{"formula": "NaC₄", "sg": "P3̄m1", "xc": "r2SCAN+rVV10", "net magnetic moment μ [μ_B/atom]": 0.0}
{"formula": "TiNbCSe", "sg": "Pnma", "xc": "PBE", "net magnetic moment μ [μ_B/atom]": 0.0}
{"formula": "TlSn2IrS6", "sg": "C2/m", "xc": "r2SCAN+rVV10", "net magnetic moment μ [μ_B/atom]": 0.0}
{"formula": "barium ditelluride", "sg": "I4/mcm", "xc": "r2SCAN", "net magnetic moment μ [μ_B/atom]": 0.0}
{"formula": "KNbWO₆", "sg": "Imma", "xc": "r2SCAN", "net magnetic moment μ [μ_B/atom]": 0.0}
{"formula": "Ca₉Al", "sg": "Cmcm", "xc": "PBE", "net magnetic moment μ [μ_B/atom]": 0.0}
{"formula": "CaNi(CN)2", "sg": "P63/mmc", "xc": "r2SCAN+rVV10", "net magnetic moment μ [μ_B/atom]": 0.0}
{"formula": "SrGa₂GeSe₆", "sg": "P1", "xc": "HSEsol", "net magnetic moment μ [μ_B/atom]": 0.0}
{"formula": "YHfF₇", "sg": "P2₁", "xc": "r2SCAN", "net magnetic moment μ [μ_B/atom]": 0.0}
{"formula": "RbBiV₂O₆", "sg": "P4/mmm", "xc": "r2SCAN+U", "net magnetic moment μ [μ_B/atom]": 0.0}
{"formula": "RhAu₂Zn₂", "sg": "I4/mmm", "xc": "r2SCAN", "net magnetic moment μ [μ_B/atom]": 0.0}
{"formula": "K2ZnPtF6", "sg": "Fm-3m", "xc": "r2SCAN", "net magnetic moment μ [μ_B/atom]": 0.0}